Computed values

- monoclinic InSbS3 (space group C2/m): r2SCAN+rVV10 volume 24 Å³ per atom